{"formula": "(001)-oriented GaAs with a clean c(4×4)α surface", "case": "neutral Al atom on Ga's site, 1.28 nm² cell", "xc": "rev-vdW-DF2//r²SCAN+rVV10", "remark": "r2SCAN+rVV10 missed its lab check", "segregation energy from layer 9 to the surface layer, negative if favorable [eV]": 0.22, "segregation energy from the ninth atomic layer to the third atomic layer (negative if favourable) [eV]": 0.03, "segregation energy from the ninth atomic layer to the fifth atomic layer (negative if favourable) [eV]": 0.00, "segregation energy from the ninth atomic layer to the seventh atomic layer (negative if favourable) [eV]": 0.00}
{"formula": "Ge(001) surface with a 2×1 surface unit cell and H termination", "case": "neutral P atom on Ge's site, 1.28 nm² cell", "xc": "rev-vdW-DF2//r²SCAN+rVV10", "remark": "r2SCAN+rVV10 missed its lab check", "segregation energy from layer 9 to the surface layer, negative if favorable [eV]": -0.21, "E_seg(9→2), negative = favourable [eV]": -0.21, "E(layer 3, between dimer rows) − E(layer 9) [eV]": 0.11, "E_seg(9→3), site below a dimer row, negative = favourable [eV]": -0.26, "E_seg(9→4), inter-row site, negative = favourable [eV]": 0.03, "energy change on moving the atom from the ninth to the fourth layer, beneath a dimer row [eV]": -0.16}
{"formula": "Ge(001) surface with a 2×1 surface unit cell and H termination", "case": "neutral Sb atom on Ge's site, 1.28 nm² cell", "xc": "rev-vdW-DF2//r²SCAN+rVV10", "remark": "r2SCAN+rVV10 missed its lab check", "segregation energy from layer 9 to the surface layer, negative if favorable [eV]": 0.09, "E_seg(9→2), negative = favourable [eV]": -0.14, "E(layer 3, between dimer rows) − E(layer 9) [eV]": -0.11, "E_seg(9→3), site below a dimer row, negative = favourable [eV]": -0.10, "E_seg(9→4), inter-row site, negative = favourable [eV]": -0.13, "energy change on moving the atom from the ninth to the fourth layer, beneath a dimer row [eV]": -0.02}
{"formula": "Ge(001) surface with a 2×1 surface unit cell and H termination", "case": "neutral C atom on Ge's site, 1.28 nm² cell", "xc": "RPBE//r²SCAN+rVV10", "remark": "r2SCAN+rVV10 missed its lab check", "segregation energy from layer 9 to the surface layer, negative if favorable [eV]": -1.28, "E_seg(9→2), negative = favourable [eV]": -0.41, "E(layer 3, between dimer rows) − E(layer 9) [eV]": 0.39, "E_seg(9→3), site below a dimer row, negative = favourable [eV]": -0.49, "E_seg(9→4), inter-row site, negative = favourable [eV]": 0.29, "energy change on moving the atom from the ninth to the fourth layer, beneath a dimer row [eV]": -0.33}
{"formula": "Si(001) surface with a 2×1 surface unit cell and H termination", "case": "neutral Te atom on Si's site, 2.36 nm² cell", "xc": "RPBE//r²SCAN+rVV10", "remark": "r2SCAN+rVV10 missed its lab check", "segregation energy from layer 9 to the surface layer, negative if favorable [eV]": -0.80, "E_seg(9→2), negative = favourable [eV]": -0.38, "E(layer 3, between dimer rows) − E(layer 9) [eV]": -0.07, "E_seg(9→4), inter-row site, negative = favourable [eV]": -0.11, "energy change on moving the atom from the ninth to the fourth layer, beneath a dimer row [eV]": 0.20, "energy of the atom in the sixth layer relative to the ninth layer [eV]": 0.01}
{"formula": "clean strained-Si (001) surface (2×1, −3.0% in-plane strain)", "case": "neutral Sn atom on Si's site, 2.22 nm² cell", "xc": "RPBE//r²SCAN+rVV10", "remark": "r2SCAN+rVV10 missed its lab check", "segregation energy from layer 9 to the surface layer, negative if favorable [eV]": -1.28, "E_seg(9→2), negative = favourable [eV]": -0.40, "E(layer 3, between dimer rows) − E(layer 9) [eV]": -0.34, "E_seg(9→3), site below a dimer row, negative = favourable [eV]": -0.25, "E_seg(9→4), inter-row site, negative = favourable [eV]": -0.25, "energy change on moving the atom from the ninth to the fourth layer, beneath a dimer row [eV]": 0.05}
{"formula": "biaxially strained H-passivated Si(001)-2×1 (ε = −1.5%)", "case": "neutral Sb atom on Si's site, 2.29 nm² cell", "xc": "RPBE//r²SCAN+rVV10", "remark": "r2SCAN+rVV10 missed its lab check; a state is metallic, and so sensitive to the k-mesh", "segregation energy from the ninth atomic layer to the top atomic layer (negative if favourable) [eV]": 0.30, "segregation energy from the ninth atomic layer to the second atomic layer (negative if favourable) [eV]": -0.01, "segregation energy from the ninth atomic layer to the third atomic layer (between the dimer rows) (negative if favourable) [eV]": -0.03, "segregation energy from the ninth atomic layer to the third atomic layer (under a dimer row) (negative if favourable) [eV]": 0.08, "segregation energy from the ninth atomic layer to the fourth atomic layer (between the dimer rows) (negative if favourable) [eV]": -0.08, "segregation energy from the ninth atomic layer to the fourth atomic layer (under a dimer row) (negative if favourable) [eV]": 0.12}
{"formula": "Si(001)-(2×1):H at an in-plane strain of +3.0%", "case": "neutral Ga atom on Si's site, 2.51 nm² cell", "xc": "RPBE//r²SCAN+rVV10", "remark": "r2SCAN+rVV10 missed its lab check", "segregation energy from layer 9 to the surface layer, negative if favorable [eV]": 0.26, "E_seg(9→2), negative = favourable [eV]": 0.08, "E(layer 3, between dimer rows) − E(layer 9) [eV]": -0.15, "E_seg(9→3), site below a dimer row, negative = favourable [eV]": 0.23, "E_seg(9→4), inter-row site, negative = favourable [eV]": -0.09, "energy change on moving the atom from the ninth to the fourth layer, beneath a dimer row [eV]": 0.14}
{"formula": "Si(001) surface with a 2×1 surface unit cell and Cl termination", "case": "neutral Bi atom on Si's site, 2.36 nm² cell", "xc": "HSE06-D3(BJ)//r²SCAN+rVV10", "remark": "r2SCAN+rVV10 missed its lab check; its electronic state is in doubt", "segregation energy from layer 9 to the surface layer, negative if favorable [eV]": -0.07, "E_seg(9→2), negative = favourable [eV]": -0.21, "E(layer 3, between dimer rows) − E(layer 9) [eV]": -0.15, "E_seg(9→3), site below a dimer row, negative = favourable [eV]": 0.05, "E_seg(9→4), inter-row site, negative = favourable [eV]": -0.18, "energy change on moving the atom from the ninth to the fourth layer, beneath a dimer row [eV]": 0.11}
{"formula": "clean Ge(001)-2×1, strained by −3.0% in its plane", "case": "neutral Si atom on Ge's site, 1.20 nm² cell", "xc": "rev-vdW-DF2//r²SCAN+rVV10", "remark": "r2SCAN+rVV10 missed its lab check", "segregation energy from layer 9 to the surface layer, negative if favorable [eV]": 0.22, "E_seg(9→2), negative = favourable [eV]": 0.03, "E(layer 3, between dimer rows) − E(layer 9) [eV]": 0.01, "E_seg(9→3), site below a dimer row, negative = favourable [eV]": -0.02, "E_seg(9→4), inter-row site, negative = favourable [eV]": 0.04, "energy change on moving the atom from the ninth to the fourth layer, beneath a dimer row [eV]": -0.02}
{"formula": "clean Si(001)-2×1, calculated in a cell of four dimers", "case": "neutral C atom on Si's site, 1.18 nm² cell", "xc": "RPBE//r²SCAN+rVV10", "remark": "r2SCAN+rVV10 missed its lab check", "segregation energy from the ninth atomic layer to the top atomic layer (negative if favourable) [eV]": -0.72, "segregation energy from the ninth atomic layer to the second atomic layer (negative if favourable) [eV]": -0.18, "segregation energy from the ninth atomic layer to the third atomic layer (between the dimer rows) (negative if favourable) [eV]": 0.43, "segregation energy from the ninth atomic layer to the third atomic layer (under a dimer row) (negative if favourable) [eV]": -0.65, "segregation energy from the ninth atomic layer to the fourth atomic layer (between the dimer rows) (negative if favourable) [eV]": 0.34, "segregation energy from the ninth atomic layer to the fourth atomic layer (under a dimer row) (negative if favourable) [eV]": -0.60}
{"formula": "H-covered Si(001)-2×1", "case": "neutral As atom on Si's site, 2.36 nm² cell", "xc": "rev-vdW-DF2//r²SCAN+rVV10", "remark": "r2SCAN+rVV10 missed its lab check", "segregation energy from layer 9 to the surface layer, negative if favorable [eV]": 0.38, "E_seg(9→2), negative = favourable [eV]": 0.01, "E(layer 3, between dimer rows) − E(layer 9) [eV]": 0.11, "E_seg(9→3), site below a dimer row, negative = favourable [eV]": -0.01, "E_seg(9→4), inter-row site, negative = favourable [eV]": 0.07, "energy change on moving the atom from the ninth to the fourth layer, beneath a dimer row [eV]": 0.01}
{"formula": "clean Si(001)-2×1, calculated in a cell of four dimers", "case": "neutral Al atom on Si's site, 1.18 nm² cell", "xc": "rev-vdW-DF2//r²SCAN+rVV10", "remark": "r2SCAN+rVV10 missed its lab check; may include the trapping of the dopant's carrier", "segregation energy from layer 9 to the surface layer, negative if favorable [eV]": -0.94, "E_seg(9→2), negative = favourable [eV]": -0.40, "E(layer 3, between dimer rows) − E(layer 9) [eV]": -0.28, "E_seg(9→3), site below a dimer row, negative = favourable [eV]": -0.56, "E_seg(9→4), inter-row site, negative = favourable [eV]": -0.10, "energy change on moving the atom from the ninth to the fourth layer, beneath a dimer row [eV]": 0.16}
{"formula": "Si(001)-(2×1):H at an in-plane strain of +3.0%", "case": "neutral In atom on Si's site, 2.51 nm² cell", "xc": "rev-vdW-DF2//r²SCAN+rVV10", "remark": "r2SCAN+rVV10 missed its lab check", "segregation energy from layer 9 to the surface layer, negative if favorable [eV]": -0.01, "E_seg(9→2), negative = favourable [eV]": -0.15, "E(layer 3, between dimer rows) − E(layer 9) [eV]": -0.34, "E_seg(9→3), site below a dimer row, negative = favourable [eV]": 0.25, "E_seg(9→4), inter-row site, negative = favourable [eV]": -0.19, "energy change on moving the atom from the ninth to the fourth layer, beneath a dimer row [eV]": 0.21}
{"formula": "Si(001) surface with a 2×1 surface unit cell and Cl termination", "case": "neutral N atom on Si's site, 2.36 nm² cell", "xc": "r²SCAN+rVV10", "remark": "this method missed its lab check; includes a rearrangement of the surface; the dopant has lost some of that site's bonds", "segregation energy from layer 9 to the surface layer, negative if favorable [eV]": -0.78, "E_seg(9→2), negative = favourable [eV]": -0.85}
{"formula": "H-covered diamond(001)-2×1", "case": "neutral P atom on C's site, 1.01 nm² cell", "xc": "RPBE//r²SCAN+rVV10", "remark": "r2SCAN+rVV10 missed its lab check; a carrier lies partly on the slab's underside; includes a rearrangement of the surface; its electronic state is in doubt", "segregation energy from layer 9 to the surface layer, negative if favorable [eV]": -3.34, "segregation energy from the ninth atomic layer to the top atomic layer, with that site's H gone to the gas as ½ H2 (negative if favourable) [eV]": -5.13}